DFT results

Q: What does r2SCAN+U shifted to the HSE06 gap give for K₃MnF₆ [P2₁/c]?
A: The absorption threshold for vertical transitions at α = 1 μm⁻¹ is 6.11 eV, the computed onset–gap separation (E_onset − E_gap) is 2.53 eV, the absorption threshold for vertical transitions at α = 10 μm⁻¹ is 6.99 eV, the α at 589 nm (direct transitions only) is 0.00 per μm and the photovoltaic efficiency limit of a 0.5 μm film from direct optical transitions is 0.2 %.

Q: What does r2SCAN+U shifted to the HSE06 gap give for MgCrV(PO₄)₂F₂ [P1]?
A: The absorption threshold for vertical transitions at α = 1 μm⁻¹ is 4.39 eV, the computed onset–gap separation (E_onset − E_gap) is 1.11 eV, the absorption threshold for vertical transitions at α = 10 μm⁻¹ is 6.25 eV, the α at 589 nm (direct transitions only) is 0.00 per μm and the photovoltaic efficiency limit of a 0.5 μm film from direct optical transitions is 0.8 %.

Q: What does r2SCAN shifted to the HSE06 gap give for CsIF₂ [P6₃/mmc]?
A: The absorption threshold for vertical transitions at α = 1 μm⁻¹ is 6.05 eV, the computed onset–gap separation (E_onset − E_gap) is 2.12 eV, the absorption threshold for vertical transitions at α = 10 μm⁻¹ is 6.75 eV, the α at 589 nm (direct transitions only) is 0.00 per μm and the photovoltaic efficiency limit of a 0.5 μm film from direct optical transitions is 0.0 %.

Task: estimate the r2SCAN+U+rVV10 shifted to the HSE06 gap result for Tl₂CaMnCl₆ [R3̄].
Answer: absorption threshold for vertical transitions at α = 1 μm⁻¹ 5.28 eV, computed onset–gap separation (E_onset − E_gap) 0.13 eV, absorption threshold for vertical transitions at α = 10 μm⁻¹ 5.57 eV, α at 589 nm (direct transitions only) 0.00 per μm and photovoltaic efficiency limit of a 0.5 μm film from direct optical transitions 0.0 %

Task: estimate the r2SCAN shifted to the HSE06 gap result for PaSiO₄F [C2/m].
Answer: absorption threshold for vertical transitions at α = 1 μm⁻¹ 4.88 eV, computed onset–gap separation (E_onset − E_gap) 0.24 eV, absorption threshold for vertical transitions at α = 10 μm⁻¹ 5.02 eV, α at 589 nm (direct transitions only) 0.00 per μm and photovoltaic efficiency limit of a 0.5 μm film from direct optical transitions 0.0 %

Q: What does r2SCAN+rVV10 shifted to the HSE06 gap give for C20H30Cl2O2P2Pt [P-1]?
A: The absorption threshold for vertical transitions at α = 1 μm⁻¹ is 4.31 eV, the computed onset–gap separation (E_onset − E_gap) is 0.07 eV, the absorption threshold for vertical transitions at α = 10 μm⁻¹ is 4.57 eV, the α at 589 nm (direct transitions only) is 0.00 per μm and the photovoltaic efficiency limit of a 0.5 μm film from direct optical transitions is 0.0 %.

Task: estimate the r2SCAN shifted to the HSE06 gap result for Mg₂SeS [P4̄m2].
Answer: absorption threshold for vertical transitions at α = 1 μm⁻¹ 3.90 eV, computed onset–gap separation (E_onset − E_gap) 0.07 eV, absorption threshold for vertical transitions at α = 10 μm⁻¹ 5.09 eV, α at 589 nm (direct transitions only) 0.00 per μm and photovoltaic efficiency limit of a 0.5 μm film from direct optical transitions 0.1 %

Task: estimate the r2SCAN shifted to the HSE06 gap result for Cs2BaNpO5 [Immm].
Answer: absorption threshold for vertical transitions at α = 1 μm⁻¹ 4.86 eV, computed onset–gap separation (E_onset − E_gap) 0.91 eV, absorption threshold for vertical transitions at α = 10 μm⁻¹ 5.01 eV, α at 589 nm (direct transitions only) 0.00 per μm and photovoltaic efficiency limit of a 0.5 μm film from direct optical transitions 0.0 %